Within harmonic transition-state theory on r²SCAN+rVV10//rev-vdW-DF2, the breakup of adsorbed BOC(CF3)(CHC(CF3)(O)) into surface-bound hfac and one B adatom on the iridium (211) surface (hfac: hexafluoroacetylacetonate) (remark: the same calculation in rev-vdW-DF2 missed its lab check on barriers) is found to have a base-10 logarithm of the forward reaction rate constant in s⁻¹ at 200 °C of 1.9, a base-10 logarithm of the forward reaction rate constant in s⁻¹ at 300 °C of 3.8, a base-10 logarithm of the forward reaction rate constant in s⁻¹ at 400 °C of 5.2 and a log10 of the reverse rate constant in s⁻¹ at 300 °C, per site at unit coverages of 5.9. Within DFT-r2SCAN, a Ga atom (bonded to 4 O; 3.88 Å from the defect) at an O vacancy (charge 0; the missing O was bonded to 3 Ga; nearest metals Ga at 1.3 Å, Ga at 1.7 Å, Ga at 2.4 Å, Ga at 3.3 Å and Ga at 3.7 Å) in amorphous-phase Ga2O3 (remark: not checked against measurements; a learned potential made the glass; with the core hole its sign may differ) is found to have a Ga 1s BE shift (initial state only) vs. mean Ga BE of the defect-free film of -0.29 eV and an initial-state gallium 1s core-electron binding energy minus that of the same atom without the defect of -0.47 eV. Within DFT-r2SCAN, polar o-ZrO2 co-doped on the cation sublattice with In (6.25%) and Nb (6.25%) (σ = 0, Zr28In2Nb2O64 SQS (one configuration), lowest path found for P reversal of 32 f.u., no constraint on the path) (remark: not checked against measurements; its saddle is one of uniform reversal) is found to have an energy barrier to polarisation reversal, ΔEb of 33.8 meV per formula unit. The reaction Al(hfac)* + 2 F* → Al vacancy + AlF2(hfac)(g) at a top Al atom (originally bonded to 4 F and 2 O) on amorphous form of AlOF (surface: rebuilt, cell area: 1.39 nm²) was studied in HSE06-D3(BJ)//r²SCAN+rVV10 (remark: not checked against measurements; a state may be metastable; one site of one small amorphous model), where its E_des of the etch product equals 4.60 eV. Within ωB97M-V//r²SCAN+rVV10, trimethylgallium adsorbed on a full inhibitor layer of aniline (bound by aniline + OH* → C6H6N* + H2O; 4.5 per nm²), less one molecule per cell, on amorphous Al2O3 with 7.2 OH per nm² (1.11 nm² cell) (remark: not checked against measurements; one patch of a glass that a learned potential made; the slab has a lower form) is found to have a molecular adsorption energy (negative if bound) of -1.02 eV. the reaction MoO2(NH2)Cl* + H* → MoO2(NH2)* + HCl* on Mo/N-terminated β-Mo2N(001) was studied in harmonic transition-state theory on optB88-vdW//rev-vdW-DF2 (remark: the same calculation in rev-vdW-DF2 missed its lab check on barriers; probably too high; only an estimate, as no saddle converged), where its log10 of the forward rate constant in site⁻¹ s⁻¹ at 200 °C and unit coverages equals -11.1, its log10 of the forward rate constant in site⁻¹ s⁻¹ at 300 °C and unit coverages equals -6.4, its log10 of the forward rate constant in site⁻¹ s⁻¹ at 400 °C and unit coverages equals -3.1 and its log10 of the reverse rate constant in s⁻¹ at 300 °C, per site at unit coverages equals 13.1. the gas-phase ion-pair formation e⁻ + AuMe(N2) → Au(N2)⁻ + CH3⁺ + e⁻ was studied in PBE0-D3(BJ)//ωB97X-D3(BJ) (remark: not checked against measurements), where its thermodynamic energy threshold E_thr at 0 K equals 11.11 eV. P on O's site in HfZrO4 (Cmmm) (on the 4g site with 1 Hf + 2 Zr neighbours at a mean 2.10 Å) was studied in DFT-HSE06 (remark: the host's gap may be too narrow; not checked against measurements), where its E(+3/-1) - E_VBM equals 3.25 eV and its E_CBM - E(+3/-1) equals 2.07 eV. Within r²SCAN on r²SCAN+rVV10 geometries, one NO molecule in vitreous SiO2 (lowest-energy site in one cell, centered 3.14 Å from the nearest atom of the pristine glass, shortest contact N–O 2.99 Å) (remark: not checked against measurements; a learned potential made the glass; the search can miss sites where the gas takes an electron or reacts) is found to have a binding energy of the dissolved species in the host (free gas as zero, negative if bound) of -0.16 eV. CaPtGa (Pnma) (r2SCAN-relaxed structure, b < a < c) was studied in r²SCAN+SOC, where its average carrier speed at the Fermi level equals 4.82 ×10⁵ m/s. The initial uptake of bis(ethylbenzene)molybdenum after the inhibitor pyridine (100 Pa; a layer with a one-molecule gap in each cell wherever it stays) on bare Mo(110) vs. amorphous Si3N4 (4.3 nm⁻² NH2, 4.3 nm⁻² NH) (precursor pressure at the surface 10 Pa) was studied in transition-state theory on optB88-vdW//r²SCAN+rVV10 (no better than guessing on published processes) (remark: r2SCAN+rVV10 missed its lab check on sticking probabilities; first steps on ideal surfaces, not a film's selectivity; one patch of a glass that a learned potential made; the slab has a lower form; this approach missed its lab check on selectivity; uptake on Mo(110) is rough; uptake on Si3N4 is rough), where its lg of the substrate-to-substrate uptake rate ratio, Mo(110) divided by Si3N4, T = 150 °C equals -0.1, its lg of the substrate-to-substrate uptake rate ratio, Mo(110) divided by Si3N4, T = 250 °C equals 0.1 and its lg of the substrate-to-substrate uptake rate ratio, Mo(110) divided by Si3N4, T = 350 °C equals 0.2. Within HSE06 on r²SCAN+rVV10 geometries, polar orthorhombic (Pca21) Hf0.5Zr0.5O2 (σ = 0, one Hf16Zr16O64 SQS supercell, coherent polarization reversal with polar/spacer layer exchange) (remark: another path to the same state is lower) is found to have a computed band gap (at the transition state) of 6.38 eV. Within r²SCAN+rVV10, the reaction MoF6 → MoF5* + F* at a full inhibitor layer of acetic acid (bound by AcOH → C2H3O2* + ½ H2; 7.4 per nm²) on bare W(110) slab (lateral cell area: 1.48 nm²) (remark: not checked against measurements; a higher saddle may lie on the way; the adsorbed precursor is ionized, so this holds only at about one per cell; the inhibitors move aside, over an unknown barrier) is found to have an activation barrier relative to the adsorbed state of 3.61 eV. Within HSE06+rVV10 on r²SCAN+rVV10 geometries, one V atom on free-standing monolayer 1H-MoS2 with one S vacancy in the upper face (where it lands from above, in a periodic sheet of 80 atoms) is found to have a HOMO energy relative to the vacuum level on the atom's side of -5.77 eV and an E_LUMO − E_vac (atom side) of -4.06 eV. Within optB88-vdW//rev-vdW-DF2, the decomposition of surface-bound C2H5 to surface-bound C2H4 and hydrogen adatom on Rh(211) (remark: not checked against measurements) is found to have an energy change of the surface reaction, each species adsorbed on its own of -0.37 eV. Within DFT-HSE06, H(i) in rock-salt magnesium monoxide (energetically preferred configuration in each charge state) (remark: not checked against measurements) is found to have a relaxation volume (charge state +1, electron reservoir at the VBM) of 4.8 Å^3, a ΔV_rel (q = +1, EF = EC) of 15.1 Å^3, a strain derivative of the defect formation energy, dE_f/dε, for biaxial tension in the (001) plane, q = +1, EF at the VBM of -68 meV/%, a lowest slope of formation energy vs. tensile strain among defect orientations, uniaxial stress along [110], charge +1, Fermi level at the valence band maximum of -51 meV/% and an upper limit over orientations of the formation energy vs. tensile strain slope, uniaxial stress along [110], charge +1, Fermi energy at the valence band edge of -13 meV/%. Within r²SCAN-D4//ωB97X-D3(BJ), the gas-phase dissociation CF3C≡CH → CF3 + C2H (parent molecule: 3,3,3-trifluoropropyne) (remark: not checked against measurements) is found to have a D_0 of 5.10 eV. Within ωB97M-V//r²SCAN+rVV10, the reaction Si-H* + SiH2Cl2 → Si-SiH2Cl* + HCl (ligand exchange on a hydrogen-ended surface) on (2×1)-reconstructed Si0.5Ge0.5(100) surface with each dimer atom capped by a single hydrogen atom (1.22 nm² slab cell) (remark: not checked against measurements; one random arrangement of the alloy) is found to have a pre-reaction adsorption energy, negative when bound of -0.37 eV, a ΔE_rxn from the separated reactants to the separated products of 0.66 eV, a product-complex energy relative to the separated reactants (products adsorbed, not yet desorbed) of 0.42 eV and a ΔE_des of the gaseous product of 0.24 eV. Within RPBE-D3//r²SCAN+rVV10, the HBr/monoclinic HfO2(001) adsorption system, bare surface (coverage 0.95 per nm², reacted: split into Br (on Hf) and H (on O), 1 Br-H bond opened) (remark: not checked against measurements; the surface is metastable, as it has a lower form) is found to have a reactive adsorption energy from the gas (negative if exothermic) of -2.52 eV. Hf-substituted wurtzite AlN (cation-site fraction 6.25%) with compensating cation vacancies (cation-site fraction 2.08%) ((0001) thin film under +3% biaxial strain, one quasirandom Al44Hf3N48 supercell, monodomain state) was studied in r²SCAN+rVV10 (remark: not checked against measurements), where its stiffness tensor element c11 equals 323 GPa, its stiffness tensor element c12 equals 102 GPa, its stiffness tensor element c13 equals 108 GPa, its stiffness tensor element c33 equals 232 GPa and its stiffness tensor element c44 equals 124 GPa. Within ωB97M-V//ωB97X-D3(BJ), gaseous W(OH)3⁺ (cation of: trihydroxotungsten) is found to have a multiplicity of the electronic ground state of 1. The reaction [C4H9S]* + AlMe2(OiPr) → Me* + [C4H9S]AlMe(OiPr) (AlMe2(OiPr) = isopropoxodimethylaluminium) at a full inhibitor layer of butanethiol (bound by BuSH → C4H9S* + ½ H2; 5.7 per nm²) on bare Ru(0001) slab (1.57 nm² surface unit cell, gas-phase pressure of 10 Pa) was studied in transition-state theory on rev-vdW-DF2//r²SCAN+rVV10 (remark: not checked against measurements; from a constrained structure, not a true saddle; with estimated vibrations), where its Arrhenius activation energy of the reaction from the adsorbed state at 250 °C equals 2.38 eV, its decadic logarithm of the rate coefficient in s⁻¹ for reaction out of the adsorbed state at 250 °C equals -11.9 and its log10 of the reactive sticking coefficient at 250 °C equals -26.9. Within a collision-limit estimate on r²SCAN-D4//PBE0-D3(BJ) with Lindemann falloff, the gas-phase reaction MoOCl4 → MoCl4 + O (remark: not checked against measurements) is found to have a log10 of an upper bound on the rate constant in s⁻¹ at 300 °C, in 100 Pa of N2 of -26.6. SbO2(OH)(g) dissociating to SbO2(g) and OH(g) was studied in ωB97M-V//ωB97X-D3(BJ) (remark: not checked against measurements), where its D_0 equals 2.71 eV. an individual Mo adatom on the (2×1) reconstruction of Si(100) with all dimer atoms singly H-terminated was studied in rev-vdW-DF2 (remark: the same calculation in r2SCAN+rVV10 missed its lab check on metal adatoms; the adatom is metastable, as it's lower once it enters or rearranges the surface; it lies within the top layers, so is no ordinary adatom), where its adatom adsorption energy, E_ads = E(slab+atom) − E(slab) − E(atom) equals -3.341 eV. Within PBE0-D3(BJ)//ωB97X-D3(BJ), gaseous GaBr (name: gallium monobromide) (remark: not checked against measurements) is found to have an adiabatic ionization energy (AIE) of 9.52 eV, an EA (vertical) of 0.26 eV, an adiabatic electron affinity of 0.38 eV and a vertical detachment energy (VDE) of the anion of 0.49 eV. An O atom (neighbours Ga at 1.90 Å (which has 6 O), Zn at 1.96 Å (5 O), In at 2.02 Å (5 O); 3.18 Å from the defect) at an O vacancy (charge +2; the missing O was bonded to 3 In and 1 Zn; nearest metals In at 2.4 Å, In at 2.6 Å, Zn at 2.6 Å, In at 2.7 Å and In at 3.3 Å) in amorphous In-Ga-Zn-O (In:Ga:Zn = 4:1:1) was studied in r²SCAN with half a core hole (remark: such values missed their lab check; a learned potential made the glass), where its O K-edge absorption onset shift relative to the same atom without the defect equals -0.82 eV and its O K-edge XANES centroid shift (same atom, with defect minus without) equals 0.80 eV. Within DD-PBE0 on HSE06 geometries, As(N) in β-trisilicon tetranitride (P63/m) (charge -1, spin 1/2, on the N site with 3 Si at a mean 1.74 Å, about C1 symmetry, nucleus: Si with 4 N at 1.73 to 1.76 Å, 3.17 Å from the atom with the most spin) (remark: this charge is never the stable one) is found to have a Voronoi spin population of the atom of 0.021 electrons. Within HISS, W(Zr) in m-zirconium(IV) oxide (total spin moment of 1 μB in the +1 charge state and 2 μB in the 0 charge state) (remark: such values missed their lab check) is found to have a vertical PL energy, conduction band electron captured by the defect at q = +1 of 1.11 eV and a vertical photoionization energy for electron emission from charge state 0 of 3.23 eV. Within HISS, a dangling bond on twofold Al-coordinated O with H added near the interface between amorphous Al2O3 and a MoS2 monolayer (2.1 Å from interface 2 on the amorphous Al2O3 side) (remark: one site in one model; shallow levels aren't counted; a lower structure may be missing) is found to have a stable charge state across the band gap of monolayer MoS2 of 0.00 e. Within DFT (LDA), lutetium-doped zinc blende Al0.83Sc0.17N, 16.7 at.% on the cation sublattice (no applied stress, one SQS realization with cell contents Al32Sc8Lu8N48) (remark: the same calculation in HSE06 missed its lab check) is found to have a computed band gap (counting any defect levels) of 2.69 eV. Within ωB97M-V/SMD//B3LYP-D4, the second intermediate in the aqueous cleavage of the Si-O bond of SiF2-O in the ring SiF2O(SiH2O)3 (a cluster model of SiO2) by HF (3 further explicit waters, etchant at 1 mol/L, associative path; at this point: adduct) is found to have a bond order (Wiberg) of the Si–O linkage to the departing fragment of 0.58, a q_IAO(central Si) of 1.94 e and a leaving O atom charge (IAO) of -1.00 e.